cubic Fe(111) deposited on cubic BaTe(100) by r2SCAN+rVV10 → shortest distance across 2.74 Å, interface dipole 1.17 eV
tetragonal YSi2(001) deposited on monoclinic ZnAs2(100) by r2SCAN+rVV10 → shortest distance across 2.40 Å, interface dipole 0.27 eV
face-centered cubic Pt(110) deposited on hexagonal CrSi2(10-10) by r2SCAN+rVV10 → shortest distance across 2.26 Å
cubic ScPd3(110) deposited on cubic SrF2(110) by r2SCAN+rVV10 → shortest distance across 2.25 Å, interface dipole 2.34 eV
orthorhombic BaPd(010) deposited on orthorhombic InI(001) by r2SCAN+rVV10 → shortest distance across 2.68 Å, interface dipole -1.87 eV
face-centered cubic Ag(110) deposited on triclinic In4Sn3O12(001) by r2SCAN+rVV10 → shortest distance across 2.23 Å, interface dipole -0.89 eV
hexagonal YSi2(10-10) deposited on tetragonal ZnSnP2(100) by r2SCAN+rVV10 → shortest distance across 2.32 Å, interface dipole 0.20 eV
tetragonal NbTe4(100) deposited on cubic ErAuSn(110) by r2SCAN+rVV10 → shortest distance across 2.85 Å, interface dipole 0.71 eV
D0a Cu3Al(001) deposited on tetragonal Sr4P2O(110) by r2SCAN+rVV10 → shortest distance across 1.89 Å, interface dipole 3.13 eV
hexagonal TaB2(10-12) deposited on stannite-type Cu2CdGeTe4(001) by r2SCAN+rVV10 → shortest distance across 2.15 Å, interface dipole -0.62 eV
Fm-3m ZrN(100) on Imm2 SrSi6N8(100) by r2SCAN+rVV10 → shortest distance across 1.81 Å, interface dipole -1.98 eV
hexagonal Nb3S4(11-20) deposited on tetragonal CsN3(100) by r2SCAN+rVV10 → shortest distance across 2.16 Å, interface dipole 1.13 eV
cubic LaRu2(110) deposited on orthorhombic HfGeTe4(010) by r2SCAN+rVV10 → shortest distance across 2.49 Å, interface dipole -0.53 eV
Pm-3m YAg(111) on P-3m1 Ba5Nb4O15(0001) by r2SCAN+rVV10 → shortest distance across 2.14 Å, interface dipole 0.24 eV
cubic ZrIr3(110) deposited on orthorhombic perovskite LaCrO3(100) by r2SCAN+rVV10 → shortest distance across 2.01 Å, interface dipole -0.12 eV
Fm-3m Pd(100) on Ia-3d Y3Al5O12(100) by r2SCAN+rVV10 → shortest distance across 2.03 Å, interface dipole 0.83 eV